Calculated properties

With a mean-field microkinetic model on RPBE//rev-vdW-DF2 (worse than guessing on published processes), we obtain for CoSi2 deposition on silicon-terminated CoSi2(111) by thermal ALD with alternating pulses of Co[MeC(NMe)2]2 (first) and SiH3N(CH3)2 (doses: 10 Pa for 2 s then 100 Pa for 10 s, with 5 s purges, Me-amd: N,N'-dimethylacetamidinate) (remark: this model missed its lab check; growth from the precursor alone may be false; the precursor already loosens a ligand as it lands; the model has no sink for the precursor's carbon, so any that stays limits growth; no growth of CoSi2, with solid C favoured; that may be false, as this functional puts deposition too far uphill; not yet steady) a net number of Co atoms deposited per unit area per cycle at 400 °C of 0.020 atoms/nm² and a net number of Si atoms deposited per unit area per cycle at 400 °C of 0.00 atoms/nm².
Calculations on thermal atomic layer deposition of CoSi from Co2(CO)8, followed by SiH4 and then H2, on the mixed Co/Si-terminated CoSi(100) surface (doses: 10 Pa for 2 s then 100 Pa for 10 s then 100 Pa for 10 s, with 5 s purges) with a mean-field microkinetic model on RPBE//rev-vdW-DF2 (worse than guessing on published processes) (remark: this model missed its lab check; growth from the precursor alone may be false; the model has no sink for the precursor's carbon, so any that stays limits growth; unlimited, CVD-like growth from an endless supply of gas, off the film's composition, with solid C favoured) yield a net number of Co atoms deposited per unit area per cycle at 200 °C of 30000 atoms/nm², a net number of Si atoms deposited per unit area per cycle at 200 °C of 59000 atoms/nm², a net number of Co atoms deposited per unit area per cycle at 300 °C of 170000 atoms/nm², a net number of Si atoms deposited per unit area per cycle at 300 °C of 340000 atoms/nm², a net number of Co atoms deposited per unit area per cycle at 400 °C of 160000 atoms/nm² and a net number of Si atoms deposited per unit area per cycle at 400 °C of 310000 atoms/nm².